Computed values

| crystal | space group | lab value | method | remark | formation energy [eV/atom] |
|---|---|---|---|---|---|
| Au2In2Sn | P-3m1 | - | PET-OMAD-S (machine-learned potential) | - | -0.15 |
| B₄P₂AsSb | P3m1 | - | r²SCAN | - | -0.05 |
| AlMg₂ | Pnma | - | DFT-LDA | doubtful: it includes the strain energy of another functional's geometry | 0.03 |
| LaFe2Si | P63/mmc | - | LAK | doubtful: it includes the strain energy of another functional's geometry | -0.09 |
| Ag₆SrSi₂ | P4/mmm | - | HSE | - | -0.13 |
| Bi₂Ti₆P | P6̄2m | - | HSE | doubtful: it includes the strain energy of another functional's geometry | -0.58 |
| ordered Rb₀.₅K₂.₅As | P3m1 | - | GGA-PBEsol | - | -0.31 |
| Hf3RhFe2Al3 | P-62m | - | optB86b-vdW | doubtful: it includes the strain energy of another functional's geometry | -0.57 |
| ErZnSn | P63/mmc | - | r²SCAN | - | -0.59 |
| Sc3Pd2Zn3Ga | P-6 | - | r2SCAN+SOC | - | -0.67 |
| InZn₂MnN | P4/mmm | - | MACE-MPA-0 (machine-learned potential) | - | 0.14 |
| BiTi₂Ta₂Sb | I4mm | - | PET-MAD-S 1.6 (machine-learned potential) | - | 0.02 |
| cupric sulfate (CuSO₄) | I4̄ | CuSO4 (chalcocyanite, Pnma): formation enthalpy -184.36 kcal/mol, or -1.3324 eV/atom | AM05 | - | -0.93 |
| RhCs₃H₆ | Fm3̄m | - | r²SCAN | - | -0.39 |
| InNa₅F₈ | C2/m | - | r²SCAN | - | -2.94 |
| Pt₆V₂B | Fm3̄m | - | GGA-PBEsol | - | -0.30 |